First-principles data

Ca3BN3 in P4/mmm was studied in HSE06@PBE, where its computed band gap equals 1.63 eV.